First-principles data

According to r²SCANh, InGaAs2 [I-42d] has a computed minimum direct band gap of 0.94 eV, a computed band gap including spin-orbit coupling of 0.84 eV, a density ρ of 5.50 g/cm^3 and an E_compound − E_competing phases of 10 meV/atom. As measured, Ga0.5In0.5As (alloy, F-43m) has a band gap of 0.72 eV (polycrystal, 300 K, direct, n = 5e16 to 2.5e18 cm-3, photoconductivity) and a band gap of 0.75 eV.

According to HSE06, LiHg2GaTe4 [I-4] has a computed minimum direct band gap of 1.27 eV and a computed band gap including spin-orbit coupling of 0.97 eV.

At the HSE06 level, Sn3Sb2Te3 [#160] shows a computed minimum direct band gap of 0.48 eV.

At the HSE06 level, Dy2CuGa2O7 [#58] (remark: 4f levels left out) shows a computed minimum direct band gap of 3.30 eV.

At the HSE06 level, Mg3BeTe4 [#31] shows a computed minimum direct band gap of 3.34 eV and a computed band gap including spin-orbit coupling of 3.06 eV.

At the HSE06 level, Zn4PoSe3 [#121] shows a computed minimum direct band gap of 1.72 eV and a computed band gap including spin-orbit coupling of 1.31 eV.

At the HSE06 level, LiYbYWO6 [P21] shows a computed minimum direct band gap of 1.36 eV.

At the HSE06 level, NbVO5 [#62] shows a computed minimum direct band gap of 3.31 eV.

At the r²SCANh level, In3AsTe3 [Cm] shows a computed minimum direct band gap of 0.49 eV, a density ρ of 5.57 g/cm^3 and an E_compound − E_competing phases of 12 meV/atom.

According to HSE06, KLi2AgP2O7 [C2221] has a computed minimum direct band gap of 5.08 eV.

According to HSE06, PtGe2Te2I2Cl2 [#164] has a computed minimum direct band gap of 1.30 eV and a computed band gap including spin-orbit coupling of 0.89 eV.

At the HSE06 level, GeSiO4 [P3121] shows a computed minimum direct band gap of 6.66 eV and a computed band gap including spin-orbit coupling of 6.55 eV.